First-principles data

r²SCAN+SOC run on monoclinic In5CuPd6 (space group C2/m), neutral vacant In site (site 1 of 3), 24-atom supercell, referenced to the pure elements (remark: doubtful: it includes the strain energy of another functional's geometry) finished: formation energy E_f = 1.7 eV